{"compound": "H loss from AlH(CH3)2* to give Al(CH3)2* and H* on the Al-terminated (110) facet of Al3Ta already carrying 5.7 I adatoms per nm²", "system": "1.4 nm² cell", "method": "r²SCAN+rVV10//rev-vdW-DF2", "remark": "the same calculation in rev-vdW-DF2 missed its lab check on clean surfaces' barriers; it binds differently on the clean surface", "transition-state energy relative to that on the clean surface, both referenced to the gas phase [eV]": 0.24}
{"compound": "Ge3N4", "space_group": "P63/m, #176", "system": "β-Si3N4-type structure, in shear on (0001) along [-12-10], other stresses relaxed", "method": "DFT (PBEsol)", "remark": "the same calculation in r2SCAN missed its lab check", "ideal shear strength (first maximum of the true stress) [GPa]": 12.8}